We ran rVV10 on Hf₂VS₃Se₃ in P3m1 (keeping the Hf₂SnS₃Se₃ lattice) and found that its frequency of the lowest Γ-point optical mode (negative values denote imaginary frequencies) is -178.1 1/cm.
We ran r²SCAN on KNa2VO4 in I-42m (at 2.5 GPa) and found that its V/N is 14.2 Å³/atom.
We ran r²SCAN on Nb₉Fe₂Ru in C2/m and found that its near-Fermi-level density of states (DOS, window half-width ≈ 0.4 eV) is 0.684 states/eV per atom, its isotropic shear modulus μ (Hill approximation) is 77.84 GPa, its Young's modulus (Voigt–Reuss–Hill average) is 207.0 GPa, its frequency of the highest optical mode at Γ in the computed cell is 269.2 1/cm, its Nb₃Ru–Nb₃Fe mixing energy (P4/mmm endmembers as reference) is 38.09 meV atom⁻¹ and its polycrystalline Poisson's ratio ν (Hill average) is 0.330.
When MgZnCuInS₄ in I4̄ is calculated with GGA-PBEsol, the B_0 is 71 GPa.
When Pb2Zn2SeSTe2 in Pm is calculated with HSE, the average of the 6 shortest interatomic distances from the Zn site is 3.007 Å.
We ran rVV10 on 1T-zirconium(IV) telluride (+3% uniaxial deformation along [11̄00]) and found that its frequency of the lowest Γ-point optical mode (negative values denote imaginary frequencies) is 96.30 1/cm.
When TeAsCl in P3m1 is calculated with r²SCAN (remark: doubtful: it includes the strain energy of another functional's geometry), the E_f is -0.36 eV/atom.
When Sn₂O₃ (ditin trioxide) in P2₁/c is calculated with GGA-PBEsol, the calculated minimum direct band gap is 1.445 eV.
When Cd₂Sn₂BiAs₃ in C2 is calculated with GGA-PBEsol, the V/N is 30.0 Å³/atom.
We ran GGA-PBEsol on Cs₂ScInTe₄ in C2 and found that its static k value is 9.2.
When TiNbMoCu in F4̄3m is calculated with DFT-LDA, the near-Fermi-level density of states (DOS, window half-width ≈ 0.2 eV) is 1.004 states/eV per atom and the mean magnitude of the group velocity on the Fermi surface is 3.379 10⁵ m/s.
When ScNbV₂P₂ in I4mm is calculated with GGA-PBEsol, the V/N is 14.3 Å³/atom.
When CaSc₂Ni₃ in P4/mmm is calculated with HSE12s, the V/N is 17.2 Å³/atom.
We ran GFN1-xTB (tight binding) on In3GaAlP5 in Cm and found that its isotropic shear modulus μ (Hill approximation) is 31.16 GPa, its Young's modulus (Voigt–Reuss–Hill average) is 81.65 GPa, its polycrystalline Poisson's ratio ν (Hill average) is 0.310, its empirically predicted hardness H_V is 4.705 GPa, its polycrystalline P-wave velocity is 5.270 km s⁻¹ and its polycrystalline transverse sound velocity is 2.765 km s⁻¹.
When YGa₄AlN₆ in P3m1 is calculated with r²SCAN, the directional harmonic mean hole mass ⟨1/m_h*⟩⁻¹ is 0.680 m_0.
We ran PET-OMat-S (machine-learned potential) on Pt₃Rh in Pm3̄m (keeping the Mn₃Rh lattice) (remark: without LO-TO splitting) and found that its top zone-centre optical mode is 301 1/cm.
When LuPdP in Amm2 is calculated with SOGGA, the near-Fermi-level density of states (DOS, window half-width ≈ 0.4 eV) is 0.378 states/eV per atom.
When SrZrCu₂Zn₂ in P3̄m1 is calculated with r²SCAN, the e-ph resistivity at room temperature (I ∥ ab) is 25.12 uOhm cm, the phonon contribution to the c-axis resistivity at room temperature is 157.6 uOhm cm, the λ_e-ph is 0.529 and the electron mean free path at room temperature is 4.320 nm.
When Y₂CuSn in P4/mmm is calculated with GGA-PBEsol, the single-crystal elastic constant C13 is 66.15 GPa, the single-crystal elastic constant C33 is 91.92 GPa, the single-crystal elastic constant C44 is 44.43 GPa, the ħω_p (directional average) is 3.486 eV, the Drude plasma frequency for light polarized in the basal plane is 3.623 eV and the c-axis Drude plasma frequency is 3.194 eV.
When RhPt₅ in Cmmm (+1.5% (010) biaxial strain) is calculated with MACE-MPA-0 (machine-learned potential) (remark: without LO-TO splitting), the top zone-centre optical mode is 183 1/cm.
When EuCuSF in P4/nmm is calculated with HSE, the largest on-site spin moment is 6.855 μB.
When Hf₂PdCu₂ in I4/mmm is calculated with BEEF-vdW, the E_f is -0.27 eV/atom.
When Hf₃ZrSn₂ in P4̄m2 (-1.5% equibiaxial strain in (001), other strain components zero) is calculated with r²SCAN (remark: without LO-TO splitting), the top zone-centre optical mode is 242 1/cm.
We ran HSE on AlGeSb in P-3m1 and found that its E_f is -0.04 eV/atom.